Crystal; Space group; System; Method; Result
SmTlS2; R-3m; La incorporated on the Sm sublattice (La_Sm), 1 out of 7; GGA-PBEsol; "lattice parameter a 4.106 Å; lattice parameter c 21.58 Å; mean dopant-site bond length (CN = 6) 2.851 Å; change in average atomic volume 1.189 %"
CuPN2; I-42d; Sn substituting for Cu, 1 in 8; r²SCAN; "lattice parameter a 4.585 Å; lattice parameter c 7.631 Å; mean dopant-site bond length (CN = 4) 2.337 Å; change in average atomic volume 5.108 %"